Computed values

Crystal	Space group	Theory	E_form [eV/atom]
Mg₇Sr₂As₆	R3̄, rhombohedral	r²SCAN+rVV10	-1.00